First-principles data

- intermetallic MgZr (Pm-3m): PET-OMAD, quasi-harmonic to first order, on a structure that the potential relaxed and DFT didn't mean linear thermal expansivity at 300 K calculated with a machine-learned force field (MLFF) 13.9 ppm/K, mean αL (ML potential, 300–1000 K) 14.6 ppm/K, MLIP-predicted mode-averaged Gruneisen parameter at T = 300 K 1.57, αV KT (300 K, ML potential) 2.84 MPa/K, αa(300 K) from a machine-learned interatomic potential 13.9 ppm/K, αb (300 K, MLIP) 13.9 ppm/K
- Ca2Pd3PtAs3 (Imm2): DFT (PBEsol) constant-volume pressure rise per kelvin at 300 K from DFT-PBEsol 2.61 MPa/K